a collision-limit estimate on CCSD(T)//PBE0-D3(BJ) predicts that the gas-phase reaction BCl2(NEtMe) → BCl2 + NEtMe (remark: not checked against measurements) has a log10 of an upper bound on the high-pressure rate constant in s⁻¹ (200 °C) of -37.8, a log10 of an upper bound on the high-pressure rate constant in s⁻¹ (300 °C) of -27.7 and a log10 of an upper bound on the high-pressure rate constant in s⁻¹ (400 °C) of -20.7.

a collision-limit estimate on PBE0-D3(BJ) predicts that the gas-phase reaction GeMe3Br → GeMe2Br + Me (remark: not checked against measurements) has a log10 of an upper bound on the high-pressure rate constant in s⁻¹ (200 °C) of -16.7, a log10 of an upper bound on the high-pressure rate constant in s⁻¹ (300 °C) of -10.5 and a log10 of an upper bound on the high-pressure rate constant in s⁻¹ (400 °C) of -6.1.

a collision-limit estimate on ωB97M-V//PBE0-D3(BJ) gives the gas-phase reaction SI → S + I (remark: not checked against measurements; spin-orbit coupling is treated only roughly) a log10 of an upper bound on the high-pressure rate constant in s⁻¹ (200 °C) of -8.3, a log10 of an upper bound on the high-pressure rate constant in s⁻¹ (300 °C) of -4.2 and a log10 of an upper bound on the high-pressure rate constant in s⁻¹ (400 °C) of -1.4.

a collision-limit estimate on r2SCAN-D4//PBE0-D3(BJ) gives the gas-phase reaction NBr → N + Br (remark: not checked against measurements) a log10 of an upper bound on the high-pressure rate constant in s⁻¹ (200 °C) of -11.0, a log10 of an upper bound on the high-pressure rate constant in s⁻¹ (300 °C) of -6.5 and a log10 of an upper bound on the high-pressure rate constant in s⁻¹ (400 °C) of -3.3.